PBE gives Zn₂PtO₄ (space group Imma) a ρ_calc of 7.96 g/cm3, an E_hull (compound itself excluded from the hull) of -6 meV atom⁻¹ and a cohesive energy Ec of 3.92 eV per atom.
r2SCAN+U predicts that Mn₃Fe₂O₂F₈ (space group Pnnm) has a ρ_calc of 4.18 g/cm3 and an E_hull (compound itself excluded from the hull) of 14 meV atom⁻¹.
r2SCAN gives Ce₂N (space group R3̄m) a ρ_calc of 6.92 g/cm3, an E_hull (compound itself excluded from the hull) of 115 meV atom⁻¹, a cohesive energy Ec of 5.26 eV per atom and a density of states at the Fermi level of 1.28 per eV per atom.
r2SCAN gives Hg₁₂Te₇ (space group Amm2) a ρ_calc of 8.59 g/cm3, an E_hull (compound itself excluded from the hull) of 45 meV atom⁻¹, a cohesive energy Ec of 1.23 eV per atom and a density of states at the Fermi level of 0.22 per eV per atom.
r2SCAN+rVV10 predicts that NbS₂IBr (space group P1̄) has a ρ_calc of 4.54 g/cm3, an E_hull (compound itself excluded from the hull) of 2 meV atom⁻¹ and a cohesive energy Ec of 4.06 eV per atom.
r2SCAN gives VTeS (space group P2₁/m) a ρ_calc of 4.90 g/cm3, an E_hull (compound itself excluded from the hull) of 105 meV atom⁻¹, a cohesive energy Ec of 4.09 eV per atom and a density of states at the Fermi level of 0.39 per eV per atom.
r2SCAN predicts that NaZnAs (space group P6̄m2) has a ρ_calc of 4.01 g/cm3, an E_hull (compound itself excluded from the hull) of 38 meV atom⁻¹ and a cohesive energy Ec of 2.31 eV per atom.
r2SCAN gives AgCuSe (space group C2/m) a ρ_calc of 6.94 g/cm3, an E_hull (compound itself excluded from the hull) of 8 meV atom⁻¹, a cohesive energy Ec of 3.24 eV per atom and a density of states at the Fermi level of 0.05 per eV per atom. In the lab, AgCuSe (eucairite) shows a density of 7.887 g/cm³ (X-ray density).
PBEsol gives CoVO(PO₄) (space group C2/c) a ρ_calc of 4.29 g/cm3 and a density of states at the Fermi level of 0.62 per eV per atom.
PBE gives CsRbSe (space group Pnma) a ρ_calc of 3.43 g/cm3, an E_hull (compound itself excluded from the hull) of 5 meV atom⁻¹ and a cohesive energy Ec of 2.44 eV per atom.
r2SCAN+rVV10 gives Rb₄CuO₂I₂ (space group Ibam) a ρ_calc of 4.00 g/cm3, an E_hull (compound itself excluded from the hull) of 57 meV atom⁻¹ and a cohesive energy Ec of 3.15 eV per atom.
r2SCAN+U gives BeCoO₂ (space group P4₁2₁2) a ρ_calc of 4.44 g/cm3 and an E_hull (compound itself excluded from the hull) of 62 meV atom⁻¹.
r2SCAN gives Ir₃Sn (space group I4/mmm) a ρ_calc of 18.70 g/cm3, an E_hull (compound itself excluded from the hull) of 135 meV atom⁻¹, a cohesive energy Ec of 6.15 eV per atom and a density of states at the Fermi level of 0.44 per eV per atom.
r2SCAN predicts that BaPd2Zn3 (space group P6/mmm) has a ρ_calc of 7.74 g/cm3, a cohesive energy Ec of 2.93 eV per atom and a density of states at the Fermi level of 0.50 per eV per atom.
r2SCAN+rVV10 predicts that BaVO₂N (space group Cm) has a ρ_calc of 5.85 g/cm3 and a cohesive energy Ec of 5.92 eV per atom.
r2SCAN predicts that Cu3Nb2O8 (space group P-1) has a ρ_calc of 5.59 g/cm3, an E_hull (compound itself excluded from the hull) of 24 meV atom⁻¹ and a cohesive energy Ec of 5.52 eV per atom.